Ba3CaPd2O6 [#5]; PBEsol; E_mix (ref. Ba2PdO3 and Ca2PdO3, both Immm): 21.34 meV/atom
BaCa3Pd2O6 [#5]; revTPSS (remark: doubtful: it includes the strain energy of another functional's geometry); E_mix (ref. Ba2PdO3 and Ca2PdO3, both Immm): 39.42 meV/atom